| formula | symmetry | case | functional | remark | result |
|---|---|---|---|---|---|
| tetragonal GaHg2AgS4 (110) | I-42m | top layer a half-occupied layer of Hg, then S | DFT (r2SCAN) | - | isotropic part of the surface stress tensor (positive for tension) 0.3 N/m |
| AlSiP3 | Pnma | interstitial H, in the growth that favours it most | r²SCAN with HSE06 band edges | - | formation energy for EF in the middle of the band gap 1.40 eV |
| monoclinic ZrO2 | P21/c | pair made of a vacant O site and the H interstitial | hybrid DFT (HSE06) | - | Eb ((Va_{O}–H_{i})³⁺ from Va_{O}²⁺ + H_{i}⁺, isolated defects minus complex) -0.18 eV; Eb ((Va_{O}–H_{i})⁻ from Va_{O}⁰ + H_{i}⁻, isolated defects minus complex) 0.77 eV; Eb ((Va_{O}–H_{i})²⁻ from Va_{O}⁻ + H_{i}⁻, isolated defects minus complex) 0.67 eV |
| 2H-AlN | - | Au substituting for Al, at the chemical potential limit most favorable to the defect | r²SCAN with HSE06 band edges | - | formation energy in the +3 charge state with the Fermi level at the valence band maximum 5.30 eV; formation energy in the +2 charge state with the Fermi level at the valence band maximum 4.70 eV; formation energy in the +1 charge state with the Fermi level at the valence band maximum 5.02 eV; formation energy in the 0 charge state with the Fermi level at the valence band maximum 6.46 eV; formation energy in the -1 charge state with the Fermi level at the valence band maximum 8.68 eV; formation energy in the -2 charge state with the Fermi level at the valence band maximum 11.67 eV |
| 3C-SiC | F-43m | B on Si's site next to a vacancy of Si | hybrid DFT (HSE06) | B_Si–v_Si(+1) can rearrange into a lower defect; B_Si–v_Si(0) can rearrange into a lower defect; B_Si–v_Si can rearrange into a lower defect; at or just beyond a band edge in HSE06 | trap level Et − Ev (+/0) 0.01 eV; donor ionization energy (+/0) 2.22 eV |
| CdZnS (89.6% Cd) | P63mc | chemically disordered alloy | hybrid DFT (HSE06) | - | calculated bandgap energy 2.31 eV |
| monoclinic FeSrP2O7 (011) | P21/c | top layer Sr, then a half-occupied layer of O, Fe and O, from the bulk band edges | r²SCAN+U | - | conduction band minimum below the vacuum level 0.91 eV |
| Pb7SnTe8 | Fm-3m | neutral Te vacancy, site 24e at 0.25 0 0, Te-rich | r²SCAN+rVV10 | - | ΔM_net 0.0 μ_B |
| low clinoenstatite MgSiO3 | - | O self-interstitial | r²SCAN with HSE06 band edges | further charges may be stable | acceptor ionization energy (0/−) 2.67 eV; trap depth Ec − Et (0/−) 4.06 eV; trap level Et − Ev (−/2−) 3.22 eV; trap depth Ec − Et (−/2−) 3.50 eV |
| MoSi2-type FeAl2 | I4/mmm | (001) surface, ending in Al over Fe | DFT (r2SCAN) | - | surface formation energy 1.60 J/m2 |
| tetragonal Cd2SeS | P-4m2 | H interstitial | hybrid DFT (HSE06) | - | trap level Et − Ev (+/0) 1.74 eV; donor ionization energy (+/0) 0.02 eV |
| millerite (NiS) | R3m | (02-21) face, top layer Ni, then 2 S and, on the other side, top layer S, then 2 Ni | DFT (r2SCAN) | - | average surface energy 0.65 J/m2; mean direction-averaged surface stress (tensile positive) 1.4 N/m |